Simulation summary

titanium indium sulfide (Ti$_{2}$InS) in R3m, #160; r²SCAN; Ti 3d orbital occupancy per atom 3.1; centre of gravity of the occupied Ti 3d states with respect to the Fermi energy -2.21 eV; In 5s orbital occupancy per atom 1.2; centre of gravity of the occupied In 5s states with respect to the Fermi energy -5.58 eV; In 5p orbital occupancy per atom 2.3; centre of gravity of the occupied In 5p states with respect to the Fermi energy -2.71 eV